an α-In2Se3-type monolayer of Ga2Se3, at -1% biaxial strain, uniform polarization reversal at fixed lattice, starting with the fourfold metal below and sixfold above, s is the path length over all atoms / r²SCAN+rVV10 (remark: not checked against measurements) / electrostatic potential discontinuity Δφ(s = 2.23 Å), upper vacuum minus lower 0.00 V
AlN, layered hexagonal, buckling suppressed by constraint, Zr dopant on 18.8% and compensating V_cation on 6.25% of cation sites, stress-free, Al₃₆Zr₉N₄₈ SQS supercell, one configuration / r²SCAN+rVV10 / mean atomic charge of Al from Bader analysis 2.52 e / mean atomic charge of Zr from Bader analysis 2.33 e / mean atomic charge of N from Bader analysis -2.32 e
amorphous phase of In-Ga-Zn-O with 1:2:1 cation stoichiometry, In atom (bonded to 6 O at 2.11 to 2.35 Å), non-defective cell, melt-quench realization 1 / HSE06 on r²SCAN geometries (remark: such values missed their lab check, which had only other elements; a learned potential made the glass) / QCC C_Q for In-115 217 MHz
gas-phase reaction GaF3(OH2) → GaF3 + H2O / a collision-limit estimate on ωB97M(2)//PBE0-D3(BJ) (remark: not checked against measurements) / log10(k∞,max/s⁻¹) at 200 °C 5.3 / log10(k∞,max/s⁻¹) at 300 °C 7.2 / log10(k∞,max/s⁻¹) at 400 °C 8.5
zinc monoxide, substitutional Al on the Zn site, in the q = +1 charge state / r2SCAN / average Bader charge of 4 O atoms 1.8 Å from the defect center -1.44 e / average Bader charge of 12 Zn atoms 3.2 Å from the defect center 1.28 e / O Bader charge (one atom, 3.2 Å from the defect center) -1.27 e
self-trapped-hole peroxide center with net charge +2 in amorphous In-Zn mixed oxide ([In]:[Zn] = 1:5), average over sites at the VBM / HSE06 (relaxed in HSE06) (remark: a learned potential made the glass; not checked against measurements, and a related check on crystals missed) / effective correlation energy U -0.52 eV
gaseous ScH2(NH2), name: amidodihydridoscandium / ωB97X-D3(BJ) / Sc Hirshfeld charge 0.70 e / Hirshfeld charge q per single-atom H ligand on the central Sc -0.25 e / Hirshfeld fragment charge of the amide (NH2) ligand -0.21 e
La2IrIn8 (P4/mmm), r2SCAN structure / LAK + Boltzmann transport with a constant relaxation time (remark: the same calculation in r2SCAN missed its lab check on Hall coefficients for a constant mean free path; so anisotropic that a polycrystal's value can lie far from the mean) / normal Hall coefficient at 295 K (low field along a, negative for n-type conduction) -3.31 ×10⁻¹⁰ m³/C / low-field ordinary RH (295 K, H ∥ c) -4.87 ×10⁻¹⁰ m³/C / orientationally averaged weak-field ordinary Hall coefficient at 295 K -3.83 ×10⁻¹⁰ m³/C
gas-phase reaction GeH3(nPr) → GeH4 + propene / ωB97M-V / transition-state imaginary wavenumber (magnitude) 1236 cm^-1 / length of the C-H bond being cleaved at the first-order saddle point 1.429 angstrom / length of the Ge-C bond being cleaved at the first-order saddle point 2.448 angstrom / TS Ge-H bond distance (bond being made) 1.754 angstrom
Al₂O₃(0001) (α phase, bare surface), band of the antisymmetric C-H stretch of CH3 bonded to Si (the lower in wavenumber of 2 such; 2 modes per cell) at the reacting site after the step SiMe3(NMe2) → SiMe3* + NMe2*, slab model with a cell area of 1.4 nm² / r²SCAN+rVV10 (remark: such values missed their lab check in r2SCAN+rVV10; the product may have lower forms) / lower end of the band's harmonic frequency range 3086 cm^-1 / ω_harm (highest mode of the band) 3090 cm^-1
hcp Ru (101̄2)[12̄10] symmetrical tilt grain boundary containing O, at interstitial sites, 1.46 atoms nm⁻² of solute / LAK + Landauer transport (remark: the same calculation in r2SCAN missed its lab check on pure metals' clean boundaries; may not be converged) / change in specific resistance relative to the clean grain boundary 0.013 fΩ m² / RA 0.562 fΩ m² / mean electron reflection probability 49.6 % / Landauer conductance per unit area 0.8811 ×10¹⁵ S/m²
electron-impact ion-pair formation from gas-phase ScI₂ giving ScI⁺ and I⁻ / ωB97M-V//ωB97X-D3(BJ) (remark: not checked against measurements) / thermochemical reaction threshold ΔE(0 K) 7.08 eV
CH2CC adsorbed on Si-terminated PtSi(011) (axes b < a < c) / rev-vdW-DF2 / minimum adsorbate–surface C–Si distance 1.82 angstrom / d_max(C-C) within the adsorbate 1.43 angstrom / C-H bond length of the adsorbed species 1.10 angstrom
amorphous In-Ga-Zn oxide (In:Ga:Zn = 1:3:2), Ga atom (bonded to 4 O; 3.64 Å from the defect) at an O vacancy holding one H (charge +1; as H on metal; the missing O was bonded to 3 Ga; nearest metals Ga at 1.7 Å, Ga at 2.0 Å, Ga at 2.2 Å, Ga at 3.5 Å and Ga at 3.5 Å) / HSE06 on r²SCAN geometries (remark: such values missed their lab check; a learned potential made the glass) / nuclear quadrupole coupling constant C_Q of ⁷¹Ga 17.1 MHz
reaction TaCl5(g) + 3/2 [AlCl3]2(g) + 7 H2(g) → Al3Ta(s) + 14 HCl(g) / r²SCAN+rVV10//rev-vdW-DF2 (remark: this method missed its lab check, putting depositions too far uphill) / ΔE_elec of reaction 14.22 eV / ΔG_rxn (200 °C, each gas at 1 bar) 11.05 eV / ΔG_rxn (300 °C, each gas at 1 bar) 10.39 eV / ΔG_rxn (400 °C, each gas at 1 bar) 9.74 eV
metal-ferroelectric-metal stack of (001)-oriented P4mm BaTiO₃ and Ag(001) electrodes at zero bias, ferroelectric thickness 16 cation layers, lower face TiO₂, upper face BaO, fcc silver contacts strained to match it, ideally abrupt interfaces, one domain, P toward the top contact after switching on its own from the opposite direction / r²SCAN+rVV10 (remark: not checked against measurements; carriers spilled into the film in r2SCAN+rVV10, so barriers and fields reflect a pinned band edge, not the interface) / Pz(E = 0) of the mid-film structure 34.0 μC/cm2 / electric displacement D at the film center 34.0 μC/cm2
elimination of a neutral Ta atom from gaseous Ta(OH)⁻ to form OH⁻ / ωB97M-V//ωB97X-D3(BJ) (remark: not checked against measurements; includes a large, rough spin-orbit shift; an atom's spin-orbit lowering may be too small) / dissociation energy at 0 K 3.41 eV
amorphous Si3N4 with 4.3 NH2 and 4.3 NH per nm², reaction [C2H3O2]* + MoOF4 → F* + [C2H3O2]MoOF3 at a full inhibitor layer of acetic acid (bound by AcOH + NH2* → C2H3O2* + NH3; 4.3 per nm²), 1.16 nm² cell / rev-vdW-DF2//r²SCAN+rVV10 (remark: not checked against measurements; a higher saddle may lie on the way; an unconfirmed saddle; its edge-sharing tetrahedra may be unusually reactive; one patch of a glass that a learned potential made; the slab has a lower form) / saddle-point energy relative to the isolated reactants 0.71 eV / activation barrier from the adsorbed state 1.78 eV
alpha-quartz silicon(IV) oxide (P3₂21, #154), substitutional F on the O site neighboring substitutional Al on the Si site, charge -1, spin 1/2, about C1 symmetry, nucleus: F with 1 Al at 1.76 Å, part of the defect, 2.08 Å from the atom with the most spin / PBEsol on HSE06 geometries (remark: this charge is never the stable one; in a test radical the isotropic part was over 25% off the all-electron value) / ¹⁹F isotropic hfc constant 907 MHz / ¹⁹F dipolar hyperfine coupling T (A∥ = A_iso + 2T) 208 MHz
gas-phase protolysis MoH2Cp2 + HCl → MoHCp2Cl + H2 / ωB97X-D3(BJ) / activation entropy ΔS‡ at 298 K and 1 bar for the singlet pathway from isolated reactants -132.5 J/(mol K) / ZPE(TS) − ΣZPE(isolated reactants) for the singlet path 2.2 kJ/mol
benzotriazole adsorbed on Ir(111), with a quarter layer of O in fcc hollows (2×2), coverage 0.98 per nm², intact / rev-vdW-DF2 / shortest N-Ir bond length between adsorbate and surface 2.06 angstrom
orthorhombic (Pca2_1) Hf₀.₅Zr₀.₅O₂(001) ferroelectric capacitor with Mo(110) electrodes at zero bias, single-domain ordered alloy film of 8 cation planes, atomically sharp contacts to bcc molybdenum strained to match it, P with respect to cubic fluorite, 1/2 additional fluorine per outermost cation at the upper contact, polarized toward the lower contact / PBEsol on r²SCAN+rVV10 geometries (remark: the same calculation in HSE06 missed its lab check) / electron SBH at the interface on the tail side of the polarization vector 1.18 eV / electron SBH at the interface on the head side of the polarization vector 1.29 eV / p-type SBH (polarization away from the interface) 2.85 eV / hole barrier height for polarization directed toward the interface 2.74 eV
antipolar orthorhombic (Pbca) Hf₀.₅Zr₀.₅O₂ doped with 6.25 cat.% Ge, polar-phase (001) in-plane lattice, ε∥ = -1%, this phase in its lowest-energy epitaxial orientation, single quasirandom Hf₁₅Zr₁₅Ge₂O₆₄ supercell / r2SCAN (remark: not checked against measurements) / shortest pseudocubic lattice parameter 4.978 angstrom / intermediate-length cell edge in the pseudocubic setting 5.070 angstrom / pseudocubic long-axis length 5.249 angstrom
Si(111) whose top-layer Si atoms each carry one H, etch step (*Si)3SiCl + Cl2(g) → (*Si)2SiCl2 + *SiCl (Cl2 breaking the Si-Si back bond), in-plane supercell area: 1.15 nm2 / HSE06-D3(BJ)//r²SCAN+rVV10 with a ωB97M-V cluster correction (remark: r2SCAN+rVV10 missed its lab check on barriers; a lower path may exist) / activation energy from the adsorbed state 1.49 eV / ΔETS (relative to the separated reactants) 1.25 eV / overall activation energy, taken as the largest climb from any state to a later one 1.49 eV
amorphous SiO2 with one OH group to six Si (modelled as Si36O75H6), one H2O molecule, at one cell's bottleneck, in a ring of 7 Si and 7 O atoms, centred 2.04 Å from the nearest atom of the undisturbed glass, closest contact H to O 1.97 Å / r²SCAN+rVV10 (remark: the glass is a bond-switching model) / jump length across the barrier 5.5 angstrom / maximum net displacement of a glass atom in the jump over the barrier 1.1 angstrom / diffusion barrier of that individual hop from its less stable site, with coarser settings 0.45 eV / diffusion barrier of that individual hop from its more stable site, with coarser settings 0.70 eV
In-Ga-O in the amorphous phase (In:Ga at. ratio 1:1), O vacancy (charge +1; the missing O was bonded to 3 In and 1 Ga; nearest metals In at 2.1 Å, In at 2.2 Å, In at 2.5 Å, Ga at 3.2 Å and Ga at 3.2 Å) / LAK on r²SCAN geometries (remark: not checked against measurements; a learned potential made the glass; this form is never the stable one in HSE06) / overall ESR hyperfine broadening from In, Ga and H nuclei (standard deviation σ) 227.2 mT / rms width of the whole ESR spectrum from In, Ga and H hyperfine coupling with the dominant nucleus omitted 81.4 mT / spin-density participation ratio normalised to a cell of about 180 atoms 0.059
gaseous Hf(OC6H5)(CH3O)2Cp / ωB97X-D3(BJ) / permanent dipole moment 2.52 D
In-Ga-O in the amorphous phase (In:Ga at. ratio 3:1), O atom (bonded to 2 In and 1 Ga at 1.83 to 2.07 Å), non-defective cell, melt-quench realization 4 / LAK on r²SCAN geometries (remark: such values missed their lab check; a learned potential made the glass) / C_Q(¹⁷O) 5.21 MHz
gaseous FeOBr, name: bromooxoiron / B2GP-PLYP-D3(BJ)//ωB97X-D3(BJ) (remark: not checked against measurements) / vertical ionization potential 10.63 eV / electron affinity (vertical) 2.40 eV / adiabatic electron affinity 2.48 eV / vertical electron detachment energy of the anion 2.56 eV
dissociative electron attachment to gas-phase Hf(SH)₂ forming SH⁻ and Hf(SH) / CCSD(T)//ωB97X-D3(BJ) (remark: not checked against measurements) / thermochemical reaction threshold ΔE(0 K) 1.86 eV
Ga-Zn-O in the amorphous phase (Ga:Zn at. ratio 2:1), Ga atom (bonded to 4 O; to 5 O without the defect; 2.32 Å from the defect) at an O vacancy holding one H (charge +1; as H on metal; the missing O was bonded to 3 Ga; nearest metals Ga at 1.8 Å, Ga at 2.0 Å, Ga at 2.3 Å, Zn at 3.2 Å and Ga at 3.3 Å) / r2SCAN (remark: not checked against measurements; a learned potential made the glass; without the cell's charged background, about 0.2 eV higher per unit of positive charge; with the core hole its sign may differ) / Ga 1s BE shift (initial state only) vs. mean Ga BE of the defect-free film 0.49 eV / initial-state Ga 1s core-level binding energy shift relative to the same atom in the defect-free structure 0.52 eV
amorphous quaternary In-Ga-Zn-O oxide, In:Ga:Zn = 1:1:2 by atom count / HSE06 (remark: a learned potential made the glass; this method's gaps are too narrow, to judge by measurements; larger cells give narrower gaps) / calculated band gap counting localized tail states as band states 2.49 eV